First-principles data

cubic MgNi₃O₄ (Pm-3m) / HSEsol / calculated energy band gap: 4.54 eV
orthorhombic Mg₂TiS₄ (Cmmm) / rev-vdW-DF2 / calculated energy band gap: 0.53 eV
tetragonal Al₄Si₃O₁₂ (I4₁22) / HSE06 / calculated energy band gap: 6.71 eV
ZnBe4S5 (I-4) / DD-RSH-CAM with spin-orbit coupling / calculated energy band gap: 4.75 eV